Ba₂SrGa₂As₄ (C2/m, monoclinic), conduction electrons
functional: HSE06 + spin-orbit coupling
Seebeck coefficient (1e+18 cm⁻³ doping, 300 K): -462 μV K⁻¹
Seebeck coefficient (1e+19 cm⁻³ doping, 300 K): -270 μV K⁻¹
Seebeck coefficient (1e+20 cm⁻³ doping, 300 K): -109 μV K⁻¹
Seebeck coefficient (1e+21 cm⁻³ doping, 300 K): -11 μV K⁻¹

cubic inverse perovskite Ca₃SiO, conduction electrons
functional: HSE06 + spin-orbit coupling
Seebeck coefficient (1e+18 cm⁻³ doping, 300 K): -339 μV K⁻¹
Seebeck coefficient (1e+19 cm⁻³ doping, 300 K): -159 μV K⁻¹
Seebeck coefficient (1e+20 cm⁻³ doping, 300 K): -52 μV K⁻¹

PbZrO₄ (I4₁/a, tetragonal), valence-band holes
functional: r2SCAN + spin-orbit coupling
Seebeck coefficient (1e+18 cm⁻³ doping, 300 K): 676 μV K⁻¹
Seebeck coefficient (1e+19 cm⁻³ doping, 300 K): 478 μV K⁻¹
Seebeck coefficient (1e+20 cm⁻³ doping, 300 K): 282 μV K⁻¹
Seebeck coefficient (1e+21 cm⁻³ doping, 300 K): 119 μV K⁻¹

Ba₂SrSnO (Imma, orthorhombic), valence-band holes
functional: HSE06 + spin-orbit coupling
Seebeck coefficient (1e+18 cm⁻³ doping, 300 K): 17 μV K⁻¹
Seebeck coefficient (1e+19 cm⁻³ doping, 300 K): 130 μV K⁻¹
Seebeck coefficient (1e+20 cm⁻³ doping, 300 K): 39 μV K⁻¹

Zr₂TiPd₄Sb₄ (I4̄2m, tetragonal), valence-band holes
functional: HSE06 + spin-orbit coupling
Seebeck coefficient (1e+18 cm⁻³ doping, 300 K): 533 μV K⁻¹
Seebeck coefficient (1e+19 cm⁻³ doping, 300 K): 335 μV K⁻¹
Seebeck coefficient (1e+20 cm⁻³ doping, 300 K): 142 μV K⁻¹
Seebeck coefficient (1e+21 cm⁻³ doping, 300 K): 56 μV K⁻¹

Cu₂ZnSiTe₂Se₂ (C2, monoclinic), conduction electrons
functional: HSE06 + spin-orbit coupling
Seebeck coefficient (1e+18 cm⁻³ doping, 300 K): -300 μV K⁻¹
Seebeck coefficient (1e+19 cm⁻³ doping, 300 K): -163 μV K⁻¹
Seebeck coefficient (1e+20 cm⁻³ doping, 300 K): -68 μV K⁻¹

Li₂In₂GeS₆ (Cc, monoclinic), valence-band holes
functional: r2SCAN + spin-orbit coupling
Seebeck coefficient (1e+18 cm⁻³ doping, 300 K): 571 μV K⁻¹
Seebeck coefficient (1e+19 cm⁻³ doping, 300 K): 376 μV K⁻¹
Seebeck coefficient (1e+20 cm⁻³ doping, 300 K): 203 μV K⁻¹
Seebeck coefficient (1e+21 cm⁻³ doping, 300 K): 77 μV K⁻¹

C4H8Cl2GeO2 (C2/c), holes
functional: r2SCAN + spin-orbit coupling
Seebeck coefficient (1e+18 cm⁻³ doping, 300 K): 671 μV K⁻¹
Seebeck coefficient (1e+19 cm⁻³ doping, 300 K): 473 μV K⁻¹
Seebeck coefficient (1e+20 cm⁻³ doping, 300 K): 278 μV K⁻¹
Seebeck coefficient (1e+21 cm⁻³ doping, 300 K): 111 μV K⁻¹

B-type Sc₂O₃, conduction electrons
functional: HSE06 + spin-orbit coupling
Seebeck coefficient (1e+18 cm⁻³ doping, 300 K): -560 μV K⁻¹
Seebeck coefficient (1e+19 cm⁻³ doping, 300 K): -364 μV K⁻¹
Seebeck coefficient (1e+20 cm⁻³ doping, 300 K): -181 μV K⁻¹
Seebeck coefficient (1e+21 cm⁻³ doping, 300 K): -72 μV K⁻¹

BaAg₂SiSe₂S₂ (C2, monoclinic), valence-band holes
functional: HSE06 + spin-orbit coupling
Seebeck coefficient (1e+18 cm⁻³ doping, 300 K): 379 μV K⁻¹
Seebeck coefficient (1e+19 cm⁻³ doping, 300 K): 191 μV K⁻¹
Seebeck coefficient (1e+20 cm⁻³ doping, 300 K): 58 μV K⁻¹

cubic antiperovskite Sr₃PN, valence-band holes
functional: r2SCAN + spin-orbit coupling
remark: The undoped crystal's own electrons and holes change the coefficient by 10 μV/K or more up to 10¹⁸ per cm³ at 900 K, and the second set's often at heavier doping and lower temperature too. Those values hang on the gap, and on giving electrons and holes the same relaxation time. r2SCAN usually makes a gap too narrow. HSE06 gives these bands a gap of 1.29 eV
Seebeck coefficient (1e+18 cm⁻³ doping, 300 K): 496 μV K⁻¹
Seebeck coefficient (1e+19 cm⁻³ doping, 300 K): 301 μV K⁻¹
Seebeck coefficient (1e+20 cm⁻³ doping, 300 K): 130 μV K⁻¹
Seebeck coefficient (1e+21 cm⁻³ doping, 300 K): 42 μV K⁻¹

InAl₂P₃ (Cc, monoclinic), conduction electrons
functional: HSE06 + spin-orbit coupling
Seebeck coefficient (1e+18 cm⁻³ doping, 300 K): -428 μV K⁻¹
Seebeck coefficient (1e+19 cm⁻³ doping, 300 K): -246 μV K⁻¹
Seebeck coefficient (1e+20 cm⁻³ doping, 300 K): -106 μV K⁻¹
Seebeck coefficient (1e+21 cm⁻³ doping, 300 K): -29 μV K⁻¹